Q: What does HSE06 give for LiInSi2O6 (001) (C2/c, monoclinic) (film thickness 7.6 Å)?
A: The EA is 3.80 eV.

Task: estimate the PBEsol+D3(BJ) result for NaHClBr (010) (Cm, monoclinic) (film thickness 4.4 Å).
Answer: EA 2.11 eV

Q: What does PBEsol give for ordered Si0.5Sn0.5 (001) (P4322, tetragonal) (7.4 Å thick hydrogen-passivated film)?
A: The EA is 3.67 eV.

Q: What does r2SCAN+rVV10 give for CsAuSe3 (110) (C2/c, monoclinic) (film thickness 11.0 Å)?
A: The EA is 3.71 eV.

Q: What does PBEsol+D3 give for the (11-20) surface of SrInAlGe2 (P3m1) (8.7 Å film)?
A: The EA is 3.55 eV.

Task: estimate the HSE06 result for CaZnO2 (001) (Pnma, orthorhombic) (film thickness 5.3 Å).
Answer: EA 2.56 eV

Task: estimate the HSE06 result for scheelite-type LiBiF4 (001) (film thickness 5.6 Å).
Answer: EA 2.74 eV

Task: estimate the r2SCAN+SOC result for CsZnAs (010) (C2/m, monoclinic) (film thickness 8.3 Å).
Answer: EA 1.46 eV

Task: estimate the HSE06 result for CdZn4S2Se3 (11-20) (R3m, rhombohedral) (film thickness 4.0 Å).
Answer: EA 3.16 eV

Q: What does PBEsol give for CsTlCu2Cl4 (010) (I222, orthorhombic) (film thickness 4.0 Å)?
A: The EA is 2.53 eV.

Task: estimate the r2SCAN result for the (10-10) surface of RbNiBr3 (P63/mmc) (6.3 Å film) (remark: not the ground state).
Answer: EA 3.63 eV

Task: estimate the TASK result for In2GeS (110) (I-42d, tetragonal) (film thickness 6.3 Å).
Answer: EA 3.56 eV

Task: estimate the r2SCAN+D4 result for a 2D sheet of silicon monotelluride (Cmc21, orthorhombic) (1-layer).
Answer: EA 3.86 eV

Q: What does LDA give for RbUAuSe3 (110) (Cmcm, orthorhombic) (film thickness 4.0 Å)?
A: The EA is 3.75 eV.

Task: estimate the HSE06 result for a (001) thin film of SrCo4Ge6 (ca. 8 Å thick, in the ordered crystal's own setting, outermost Ge sites occupied by Si).
Answer: EA 4.27 eV

Task: estimate the HSE06 result for a (100) thin film of PtSiS (around 9 angstroms thick, outermost sulfur swapped out for tellurium).
Answer: EA 4.37 eV

Task: estimate the r2SCAN result for S_I in a sheet of CaTlTeI (substituted fraction x = 1/9) (remark: doubtful).
Answer: EA 5.96 eV

Q: What does PBEsol give for In2AlNAs2 (100) (I-4m2, tetragonal) (film thickness 4.0 Å)?
A: The EA is 4.33 eV.

Q: What does vdW-DF3-opt2 give for Sc4GeO8 (100) (C2/m, monoclinic) (film thickness 15.1 Å)?
A: The EA is 5.01 eV.

Q: What does r2SCAN give for a (110) film of Ba2AuP (about 8 Å thick (on the ordered crystal's own axes))?
A: The EA is 2.49 eV.

Q: What does vdW-DF2 give for Cd3Zn2S3Te2 (010) (Cm, monoclinic) (film thickness 4.2 Å)?
A: The EA is 4.02 eV.

Task: estimate the HSE06 result for KTlCu2Cl4 (010) (I222, orthorhombic) (film thickness 11.0 Å).
Answer: EA 2.63 eV

Q: What does r2SCAN+rVV10 give for Ba2BiNbO6 (010) (C2/m, monoclinic) (film thickness 6.0 Å)?
A: The EA is 2.19 eV.

Task: estimate the HSE06 result for a 2D sheet of CaOCl.
Answer: EA 3.16 eV

Task: estimate the HSE06 result for AcLaS4 (010) (Cm, monoclinic) (film thickness 10.3 Å).
Answer: EA 2.40 eV

Task: estimate the TPSS result for BaMgY2O5 (100) (Immm, orthorhombic) (film thickness 3.8 Å).
Answer: EA 1.43 eV

Q: What does HSE06 give for Sr4PbSe5 (100) (I4/m, tetragonal) (film thickness 9.8 Å)?
A: The EA is 2.01 eV.

Q: What does r2SCAN+rVV10 give for a 2D sheet of germanium diiodide (R-3m, rhombohedral) (thickness of 2 layers)?
A: The EA is 3.64 eV.

Task: estimate the BEEF-vdW result for the (100) surface of Pb2Sn2SeTe3 (C2/m) (21.8 Å film).
Answer: EA 4.53 eV

Task: estimate the vdW-DF3-opt2 result for the (001) surface of Ag4SiO4 (P42/n) (7.0 Å film).
Answer: EA 6.07 eV

Task: estimate the PBEsol result for TlCu3Se2 (110) (C2/m, monoclinic) (film thickness 11.1 Å).
Answer: EA 3.96 eV

Task: estimate the r2SCAN result for the (010) surface of RuSeTe (P21/c) (12.3 Å film).
Answer: EA 4.63 eV